At the r2SCAN+rVV10 level, Nb3O5F4 in P1 shows a largest principal value of the plasma frequency tensor of 3.04 eV.